Simulation summary

Sr2Zn2HgAl (P-6m2, no. 187) was studied in AM05, where its mean atomic volume equals 24.9 Å³ per atom.